Simulation summary

ordered Mg0.5Hg0.25Zn0.25S (space group No. 8)
functional: TASK
onset energy of strong light absorption (abs. coeff. 10/μm): 3.360 eV
reflectance at 589 nm: 14.52 %
optical constant n at 589 nm: 2.231
imaginary refractive index (589 nm): 0.000
optical constant n at 193 nm: 2.492
imaginary refractive index (193 nm): 0.430

AlBiO3 (space group No. 12)
functional: TASK
onset energy of strong light absorption (abs. coeff. 10/μm): 4.474 eV
reflectance at 589 nm: 13.19 %
optical constant n at 589 nm: 2.141
imaginary refractive index (589 nm): 0.000
optical constant n at 193 nm: 2.501
imaginary refractive index (193 nm): 1.160

Zn3InAlSe6 (space group No. 146)
functional: B3LYP
onset energy of strong light absorption (abs. coeff. 10/μm): 3.811 eV
reflectance at 589 nm: 19.15 %
optical constant n at 589 nm: 2.556
imaginary refractive index (589 nm): 0.000
optical constant n at 193 nm: 2.574
imaginary refractive index (193 nm): 1.743

MgAl2SnO6 (space group No. 164), at 4.5 GPa
functional: r²SCAN+D3(BJ)
onset energy of strong light absorption (abs. coeff. 10/μm): 5.572 eV
reflectance at 589 nm: 9.032 %
optical constant n at 589 nm: 1.851
imaginary refractive index (589 nm): 0.105
optical constant n at 193 nm: 2.000
imaginary refractive index (193 nm): 0.306

Cd3ZnS4 (space group R-3m), at 8 GPa
functional: B1WC
onset energy of strong light absorption (abs. coeff. 10/μm): 3.675 eV
reflectance at 589 nm: 23.81 %
optical constant n at 589 nm: 2.906
imaginary refractive index (589 nm): 0.007
optical constant n at 193 nm: 1.890
imaginary refractive index (193 nm): 2.468

Mg3Nb2O8 (space group No. 12), -3% uniaxial strain along [100], other dimensions held
functional: DFT-PBEsol
onset energy of strong light absorption (abs. coeff. 10/μm): 4.845 eV
reflectance at 589 nm: 13.20 %
optical constant n at 589 nm: 2.141
imaginary refractive index (589 nm): 0.000
optical constant n at 193 nm: 2.254
imaginary refractive index (193 nm): 1.053

ScNbF8 (space group Amm2)
functional: rev-vdW-DF2
onset energy of strong light absorption (abs. coeff. 10/μm): 4.986 eV
reflectance at 589 nm: 8.132 %
optical constant n at 589 nm: 1.798
imaginary refractive index (589 nm): 0.000
optical constant n at 193 nm: 2.458
imaginary refractive index (193 nm): 1.058

Ba2MgSeO6 (space group Fm-3m), -1.2% biaxial strain in the (001) plane
functional: DFT-r2SCAN
onset energy of strong light absorption (abs. coeff. 10/μm): 6.364 eV
reflectance at 589 nm: 13.64 %
optical constant n at 589 nm: 2.163
imaginary refractive index (589 nm): 0.113
optical constant n at 193 nm: 2.543
imaginary refractive index (193 nm): 0.198

MgHf2O5 (space group No. 63), on the lattice of MgNb2O5
functional: DFT-r2SCAN
onset energy of strong light absorption (abs. coeff. 10/μm): 6.021 eV
reflectance at 589 nm: 10.32 %
optical constant n at 589 nm: 1.947
imaginary refractive index (589 nm): 0.000
optical constant n at 193 nm: 2.788
imaginary refractive index (193 nm): 0.555

IrAsTe (space group No. 29), -0.75% uniaxial strain along [010]
functional: DFT-HSE06
onset energy of strong light absorption (abs. coeff. 10/μm): 2.454 eV
reflectance at 589 nm: 39.27 %
optical constant n at 589 nm: 4.355
imaginary refractive index (589 nm): 0.077
optical constant n at 193 nm: 2.103
imaginary refractive index (193 nm): 2.598

MgNb2O5 (space group Cmcm)
functional: TM
onset energy of strong light absorption (abs. coeff. 10/μm): 0.744 eV
reflectance at 589 nm: 20.96 %
optical constant n at 589 nm: 2.425
imaginary refractive index (589 nm): 0.737
optical constant n at 193 nm: 2.073
imaginary refractive index (193 nm): 1.076

LaLu2TaO7 (space group No. 63), +1.5% biaxial strain in the (001) plane, other dimensions held
functional: DFT-HSE06
onset energy of strong light absorption (abs. coeff. 10/μm): 5.849 eV
reflectance at 589 nm: 11.73 %
optical constant n at 589 nm: 2.042
imaginary refractive index (589 nm): 0.000
optical constant n at 193 nm: 2.805
imaginary refractive index (193 nm): 0.638

SNF (space group No. 114), at 1 GPa
functional: r²SCAN+D3(BJ)
onset energy of strong light absorption (abs. coeff. 10/μm): 4.567 eV
reflectance at 589 nm: 11.06 %
optical constant n at 589 nm: 1.996
imaginary refractive index (589 nm): 0.000
optical constant n at 193 nm: 2.233
imaginary refractive index (193 nm): 0.754

BaGeAs2O8 (space group No. 12), +1.6% biaxial strain in the (001) plane, other dimensions held
functional: DFT-PBEsol
onset energy of strong light absorption (abs. coeff. 10/μm): 4.201 eV
reflectance at 589 nm: 10.81 %
optical constant n at 589 nm: 1.979
imaginary refractive index (589 nm): 0.000
optical constant n at 193 nm: 1.991
imaginary refractive index (193 nm): 0.591

As4Se2S3 (space group C2/c), -2.4% uniaxial strain along [100]
functional: r²SCAN+D3(BJ)
onset energy of strong light absorption (abs. coeff. 10/μm): 1.777 eV
reflectance at 589 nm: 36.04 %
optical constant n at 589 nm: 3.769
optical constant n at 193 nm: 1.972
imaginary refractive index (193 nm): 1.787

SnSeTe (space group No. 24)
functional: DFT-r2SCAN
onset energy of strong light absorption (abs. coeff. 10/μm): 1.859 eV
reflectance at 589 nm: 36.51 %
optical constant n at 589 nm: 3.504
imaginary refractive index (589 nm): 1.337
optical constant n at 193 nm: 1.503
imaginary refractive index (193 nm): 1.776

tetragonal yttrium orthoniobate (space group No. 88), +2% biaxial strain in the (001) plane, other dimensions held
functional: DFT-PBEsol
onset energy of strong light absorption (abs. coeff. 10/μm): 4.211 eV
reflectance at 589 nm: 16.68 %
optical constant n at 589 nm: 2.381
imaginary refractive index (589 nm): 0.000
optical constant n at 193 nm: 2.584
imaginary refractive index (193 nm): 0.934

Cs2AgRhCl6 (space group No. 225)
functional: EV93
onset energy of strong light absorption (abs. coeff. 10/μm): 2.150 eV
reflectance at 589 nm: 30.82 %
optical constant n at 589 nm: 3.475
imaginary refractive index (589 nm): 0.259
optical constant n at 193 nm: 1.652
imaginary refractive index (193 nm): 0.072

NiWO4 (space group P2/c), +2% biaxial strain in the (010) plane
functional: DFT-HSE06
onset energy of strong light absorption (abs. coeff. 10/μm): 4.445 eV
reflectance at 589 nm: 16.27 %
optical constant n at 589 nm: 2.352
imaginary refractive index (589 nm): 0.000
optical constant n at 193 nm: 2.336
imaginary refractive index (193 nm): 1.405

KNiGaF6 (space group P312)
functional: DFT-PBEsol
onset energy of strong light absorption (abs. coeff. 10/μm): 4.953 eV
reflectance at 589 nm: 3.939 %
optical constant n at 589 nm: 1.495
imaginary refractive index (589 nm): 0.002
optical constant n at 193 nm: 1.651

Tl3TeO3F3 (space group No. 146)
functional: DFT-HSE06
onset energy of strong light absorption (abs. coeff. 10/μm): 4.386 eV
reflectance at 589 nm: 9.270 %
optical constant n at 589 nm: 1.875
imaginary refractive index (589 nm): 0.000
optical constant n at 193 nm: 2.071
imaginary refractive index (193 nm): 0.735

CuNbO3 (space group No. 14), -2% biaxial strain in the (001) plane
functional: DFT-r2SCAN
onset energy of strong light absorption (abs. coeff. 10/μm): 1.618 eV
reflectance at 589 nm: 32.81 %
optical constant n at 589 nm: 3.122
imaginary refractive index (589 nm): 1.263
optical constant n at 193 nm: 2.174
imaginary refractive index (193 nm): 1.366

Sn2SSeTe2 (space group P2)
functional: DFT-r2SCAN
onset energy of strong light absorption (abs. coeff. 10/μm): 1.222 eV
reflectance at 589 nm: 50.05 %
optical constant n at 589 nm: 3.557
imaginary refractive index (589 nm): 2.778
optical constant n at 193 nm: 1.385
imaginary refractive index (193 nm): 1.903

PbGeO3 (lead metagermanate) (space group No. 59)
functional: DFT-HSE06
onset energy of strong light absorption (abs. coeff. 10/μm): 4.578 eV
reflectance at 589 nm: 14.57 %
optical constant n at 589 nm: 2.235
imaginary refractive index (589 nm): 0.000
optical constant n at 193 nm: 2.156
imaginary refractive index (193 nm): 1.014
experimental value: PbGeO3 (phase not stated): refractive index = 2.042 (mean index)